| compound | symmetry | functional | remark | formation energy per atom [eV per atom] |
|---|---|---|---|---|
| Cd2GaAl2 | P2/m | r²SCAN+rVV10 | doubtful: it includes the strain energy of another functional's geometry | 0.21 |
| triclinic ScPdF6 | P-1 | HSE06 | - | -2.65 |
| monoclinic LaAlTe2 | Pm | HSE06 | - | -1.25 |
| Hf2RuNi | P4/mmm | LDA | - | -0.60 |
| triclinic Cd6Se2TeS3 | P1 | r2SCAN | - | -0.75 |
| ZrIr2Pd | P4/mmm | PET-OMat-S (machine-learned potential) | - | -0.70 |
| cubic HfPdAgAl | F-43m | LDA | - | -0.52 |
| monoclinic ordered Ba1.5Sr0.5CdSb2 | Cm | SevenNet-0 (machine-learned potential) | - | -0.90 |
| TaNbAgCl12 | P1 | BEEF-vdW | - | -1.23 |
| MgAg2GeO4 | I-4 | r2SCAN | - | -1.48 |
| cubic ordered Cd0.25Zn0.75Se | P-43m | PBEsol | - | -0.63 |
| trigonal Zr3SSe3Te2 | P3m1 | r²SCAN-L | doubtful: it includes the strain energy of another functional's geometry | -1.37 |
| orthorhombic W3Rh5 | Amm2 | PET-OMat-S (machine-learned potential) | - | -0.22 |
| tetragonal BaCd2AuZn | I4mm | rev-vdW-DF2 | - | -0.41 |
| Cu2HfP2 | P-3m1 | HSE06 | - | -0.72 |
| tetragonal BaCuAl3 | I4mm | r²SCAN+SOC | - | -0.24 |
| trigonal SrCaCdI6 | P312 | LDA | - | -1.63 |
| tetragonal K2SrMgP2 | P-4m2 | PBEsol | - | -0.62 |
| cubic Ra2HgSeO6 | Fm-3m | r2SCAN | - | -1.59 |
| orthorhombic NbWVC3 | Amm2 | LDA | doubtful: it includes the strain energy of another functional's geometry | -0.14 |
| MgHfPd2 | Fm-3m | rSCAN | - | -0.73 |
| orthorhombic B5N3PAs | Imm2 | r2SCAN | - | -0.34 |
| orthorhombic Ti3In | Pmmn | PET-OMat-S (machine-learned potential) | - | -0.13 |
| InAl3Se4 | P63mc | rVV10 | - | -0.64 |